Simulation summary

HSE06 run on diamond-cubic Ge (space group Fd-3m), Cu on Ge's site, at the measured lattice, charge 0, spin 1/2, about Cs symmetry, nucleus: Ge with 4 Ge at 2.45 to 2.46 Å, 3.99 Å from the atom with the most spin, mean of 2 alike (remark: probably depends on the cell's size; sensitive to the k-mesh; rough, as it's sensitive to the k-mesh; the isotropic part lacks core polarization) finished: ⁷³Ge isotropic HF parameter a = -4.27 MHz, uniaxial part (A∥ − A_iso)/2 of the Ge-73 hyperfine tensor = -2.53 MHz